Simulation summary

Zr0.58Hf0.42O1.217N0.522 glass by r²SCAN+rVV10 (remark: a learned potential made the glass) → volumetric mass density 7.473 g/cm3, modulus of elasticity 158 GPa, average cation CN 6.23, average bond distance 2.149 Å, formation energy per atom (E_form) -3.05 eV/atom
amorphous Si21Ge7Te72 by r²SCAN+rVV10 (remark: a learned potential made the glass) → volumetric mass density 4.750 g/cm3, modulus of elasticity 17.5 GPa, average coordination number 2.61, average bond distance 2.598 Å, formation energy per atom (E_form) 0.0355 eV/atom
50.4In2O3·31.6HfO2·18ZnO glass by r²SCAN+rVV10 (remark: a learned potential made the glass) → volumetric mass density 7.344 g/cm3, modulus of elasticity 109 GPa, average cation CN 5.56, average bond distance 2.127 Å, formation energy per atom (E_form) -2.22 eV/atom
73.8ZrO2·19Nb2O5·7.1SiO2 glass by r²SCAN+rVV10 (remark: a learned potential made the glass) → volumetric mass density 5.030 g/cm3, modulus of elasticity 110 GPa, average cation CN 6.16, average bond distance 2.067 Å, formation energy per atom (E_form) -3.33 eV/atom
Sb5Te64S31 glass by r²SCAN+rVV10 (remark: a learned potential made the glass) → volumetric mass density 4.970 g/cm3, modulus of elasticity 18.7 GPa, average coordination number 2.26, average bond distance 2.649 Å, formation energy per atom (E_form) 0.101 eV/atom
glassy Ni48Fe25Ga7B20 by r²SCAN (remark: a learned potential made the glass) → volumetric mass density 8.005 g/cm3, average coordination number 11.9, average bond distance 2.425 Å, formation energy per atom (E_form) -0.0860 eV/atom
Hf0.37Si0.32Al0.31O1.71N0.09 glass by r²SCAN+rVV10 (remark: a learned potential made the glass) → volumetric mass density 5.459 g/cm3, modulus of elasticity 128 GPa, average cation CN 4.94, average bond distance 1.896 Å, formation energy per atom (E_form) -3.19 eV/atom
Zr67N33 glass by r²SCAN (remark: a learned potential made the glass) → volumetric mass density 6.498 g/cm3, average coordination number 10.5, average bond distance 2.874 Å, formation energy per atom (E_form) -1.06 eV/atom
34.2In2O3·51ZnO·14.8HfO2 glass by r²SCAN+rVV10 (remark: a learned potential made the glass) → volumetric mass density 6.861 g/cm3, modulus of elasticity 109 GPa, average cation CN 5.17, average bond distance 2.098 Å, formation energy per atom (E_form) -1.96 eV/atom
Si0.7Zr0.16Sr0.14O0.556N0.869 glass by r²SCAN+rVV10 (remark: a learned potential made the glass) → volumetric mass density 3.626 g/cm3, modulus of elasticity 143 GPa, average cation CN 4.75, average bond distance 2.002 Å, formation energy per atom (E_form) -1.95 eV/atom
43.9Ta2O5·56.1SrO glass by r²SCAN+rVV10 (remark: a learned potential made the glass) → volumetric mass density 6.684 g/cm3, modulus of elasticity 72.4 GPa, average cation CN 6.24, average bond distance 2.249 Å, formation energy per atom (E_form) -3.21 eV/atom
41.7TiO2·19La2O3·21.4ZrO2·17.9SiO2 glass by r²SCAN+rVV10 (remark: a learned potential made the glass) → volumetric mass density 4.826 g/cm3, modulus of elasticity 87.3 GPa, average cation CN 6.04, average bond distance 2.170 Å, formation energy per atom (E_form) -3.51 eV/atom
Si0.81Zr0.1B0.09O1.521N0.29 glass by r²SCAN+rVV10 (remark: a learned potential made the glass) → volumetric mass density 2.555 g/cm3, modulus of elasticity 82.9 GPa, average cation CN 4.03, average bond distance 1.683 Å, formation energy per atom (E_form) -2.63 eV/atom
glassy Co40Fe34P18C8 by r²SCAN (remark: a learned potential made the glass) → volumetric mass density 7.450 g/cm3, average coordination number 11.4, average bond distance 2.476 Å, formation energy per atom (E_form) -0.0300 eV/atom
29Y2O3·37.4HfO2·33.5ZrO2 glass by r²SCAN+rVV10 (remark: a learned potential made the glass) → volumetric mass density 6.579 g/cm3, modulus of elasticity 131 GPa, average cation CN 6.48, average bond distance 2.202 Å, formation energy per atom (E_form) -3.78 eV/atom
78.2HfO2·11.7Al2O3·10.1TiO2 glass by r²SCAN+rVV10 (remark: a learned potential made the glass) → volumetric mass density 7.844 g/cm3, modulus of elasticity 146 GPa, average cation CN 5.96, average bond distance 2.040 Å, formation energy per atom (E_form) -3.59 eV/atom
amorphous La57Ti34Y9 oxide by r²SCAN+rVV10 (remark: a learned potential made the glass) → volumetric mass density 5.562 g/cm3, modulus of elasticity 96.0 GPa, average cation CN 6.47, average bond distance 2.319 Å, formation energy per atom (E_form) -3.66 eV/atom
amorphous B44Ca30Al26 oxide by r²SCAN+rVV10 (remark: a learned potential made the glass) → volumetric mass density 2.683 g/cm3, modulus of elasticity 78.1 GPa, average cation CN 4.46, average bond distance 1.930 Å, formation energy per atom (E_form) -3.01 eV/atom
57Ta2O5·43Al2O3 glass by r²SCAN+rVV10 (remark: a learned potential made the glass) → volumetric mass density 6.193 g/cm3, modulus of elasticity 104 GPa, average cation CN 5.17, average bond distance 1.902 Å, formation energy per atom (E_form) -3.08 eV/atom
Ge22Se72S6 glass by r²SCAN+rVV10 (remark: a learned potential made the glass) → volumetric mass density 4.025 g/cm3, modulus of elasticity 12.3 GPa, average coordination number 2.44, average bond distance 2.359 Å, formation energy per atom (E_form) -0.123 eV/atom
60.2SnO2·26.1ZnO·10.2In2O3·3.4Ga2O3 glass by r²SCAN+rVV10 (remark: a learned potential made the glass) → volumetric mass density 6.460 g/cm3, modulus of elasticity 124 GPa, average cation CN 5.45, average bond distance 2.062 Å, formation energy per atom (E_form) -1.75 eV/atom
Ga15Ge30Se55 glass by r²SCAN+rVV10 (remark: a learned potential made the glass) → volumetric mass density 4.674 g/cm3, modulus of elasticity 28.6 GPa, average coordination number 3.02, average bond distance 2.482 Å, formation energy per atom (E_form) -0.306 eV/atom
Al0.8Si0.2O0.903N0.465 glass by r²SCAN+rVV10 (remark: a learned potential made the glass) → volumetric mass density 3.096 g/cm3, modulus of elasticity 189 GPa, average cation CN 4.32, average bond distance 1.814 Å, formation energy per atom (E_form) -2.48 eV/atom
63.9Ta2O5·21.3HfO2·14.8TiO2 glass by r²SCAN+rVV10 (remark: a learned potential made the glass) → volumetric mass density 7.466 g/cm3, modulus of elasticity 93.0 GPa, average cation CN 5.76, average bond distance 1.977 Å, formation energy per atom (E_form) -3.12 eV/atom
52.9HfO2·41.3SiO2·5.8Al2O3 glass by r²SCAN+rVV10 (remark: a learned potential made the glass) → volumetric mass density 5.882 g/cm3, modulus of elasticity 108 GPa, average cation CN 5.05, average bond distance 1.920 Å, formation energy per atom (E_form) -3.34 eV/atom
90.1SiO2·9.9Al2O3 glass by a learned potential → volumetric mass density 2.248 g/cm3, total atomic number density 67.42 atoms/nm³, average cation coordination 4.015
38.4In2O3·40SnO2·14.4Ga2O3·7.2Al2O3 glass by r²SCAN+rVV10 (remark: a learned potential made the glass) → volumetric mass density 6.262 g/cm3, modulus of elasticity 109 GPa, average cation CN 5.39, average bond distance 2.062 Å, formation energy per atom (E_form) -1.93 eV/atom
75.4Al2O3·12.3HfO2·12.3SiO2 glass by r²SCAN+rVV10 (remark: a learned potential made the glass) → volumetric mass density 3.734 g/cm3, modulus of elasticity 153 GPa, average cation CN 4.74, average bond distance 1.832 Å, formation energy per atom (E_form) -3.24 eV/atom
Hf0.72Lu0.28O1.471N0.26 glass by r²SCAN+rVV10 (remark: a learned potential made the glass) → volumetric mass density 9.579 g/cm3, modulus of elasticity 145 GPa, average cation CN 6.12, average bond distance 2.153 Å, formation energy per atom (E_form) -3.42 eV/atom
glassy Ni70Si23B7 by r²SCAN (remark: a learned potential made the glass) → volumetric mass density 7.624 g/cm3, average coordination number 11.8, average bond distance 2.440 Å, formation energy per atom (E_form) -0.319 eV/atom
amorphous Zr81Hf11Ge8 oxide by r²SCAN+rVV10 (remark: a learned potential made the glass) → volumetric mass density 5.915 g/cm3, modulus of elasticity 132 GPa, average cation CN 6.42, average bond distance 2.120 Å, formation energy per atom (E_form) -3.51 eV/atom
amorphous As27Sb12Ge6Te55 by a learned potential → volumetric mass density 5.516 g/cm3, total atomic number density 30.37 atoms/nm³, average coordination number 2.759